First-principles data

At the r2SCAN meta-GGA level, Rb2Cd(CO3)2 in R-3m shows a field gradient Vzz (Rb) of 4.93 ×10²¹ V/m², a field gradient's asymmetry (Rb) of 0.00, a quadrupole coupling size (Rb) of 15.9 MHz, a highest NQR line (Rb) of 7.96 MHz, a field gradient Vzz (Cd) of 3.09 ×10²¹ V/m² and a field gradient's asymmetry (Cd) of 0.00.